PBE gives tetragonal CsLi2Au2 (space group I4/mmm) a ρ of 6.48 g/cc, an E_compound − E_competing phases of 119 meV/atom, an E_coh per atom of 2.32 eV atom⁻¹ and a DOS at EF of 0.59 per eV per atom.